When Ir2AgCuAl12 (P3m1) (at 20 GPa) is calculated with r2SCAN, the a-axis lattice constant is 4.164 Å, the unit cell dimension c is 14.76 Å, the ρ is 6.592 g/cc, the average nearest-neighbor distance is 2.421 Å, the min. Ir–1NN distance is 2.395 Å and the longest Ir–neighbour distance in the first coordination sphere is 2.800 Å. We ran r2SCAN on ordered In$_{0.25}$Ga$_{0.75}$N (P3m1, No. 156) and found that its a-axis lattice constant is 3.273 Å, its unit cell dimension c is 10.73 Å, its ρ is 6.339 g/cc and its average nearest-neighbor distance is 1.966 Å. We ran PBE on Al$_4$GeSiS$_{10}$ (Pmn2$_1$, No. 31) (under biaxial strain of -0.8% in the (001) plane) and found that its a-axis lattice constant is 7.122 Å, its b-axis length is 9.887 Å, its unit cell dimension c is 9.850 Å, its ρ is 2.534 g/cc, its average nearest-neighbor distance is 2.227 Å and its min. Al–1NN distance is 2.249 Å. When GaInAsSb (R3m, No. 160) (under biaxial strain of +3% in the (0001) plane) is calculated with LDA, the a-axis lattice constant is 4.397 Å, the unit cell dimension c is 20.78 Å, the ρ is 5.460 g/cc, the average nearest-neighbor distance is 2.617 Å, the min. As–1NN distance is 2.613 Å and the longest As–neighbour distance in the first coordination sphere is 2.618 Å. We ran PBE+U on Cr$_2$Fe$_2$O$_7$ (C2/m, No. 12) and found that its a-axis lattice constant is 5.943 Å, its b-axis length is 8.749 Å, its unit cell dimension c is 5.185 Å and its β angle of the conventional unit cell is 98.00 degrees. We ran PBEsol on Ta2CrC3 (Immm) (-2% biaxial strain in the (001) plane) and found that its a-axis lattice constant is 3.035 Å, its b-axis length is 4.283 Å, its unit cell dimension c is 9.292 Å, its ρ is 12.37 g/cc, its average nearest-neighbor distance is 2.136 Å and its min. Ta–1NN distance is 2.142 Å. When SnPS3 (C2/m) is calculated with rev-vdW-DF2, the a-axis lattice constant is 6.375 Å, the b-axis length is 12.13 Å, the unit cell dimension c is 6.867 Å, the ρ is 3.248 g/cc, the average nearest-neighbor distance is 2.202 Å and the β angle of the conventional unit cell is 108.7 degrees. Experiment gives SnPS3 (Pc) a density of 3.56 g/cm³. We ran PBE on aluminum antimonide (Pmmn, No. 59) (under biaxial strain of -1.6% in the (100) plane) and found that its a-axis lattice constant is 4.110 Å, its b-axis length is 5.593 Å, its unit cell dimension c is 4.070 Å, its ρ is 5.280 g/cc, its average nearest-neighbor distance is 2.844 Å and its min. Al–1NN distance is 2.844 Å. In the lab, unstrained AlSb (zincblende, F-43m) shows a density of 4.22 g/cm³.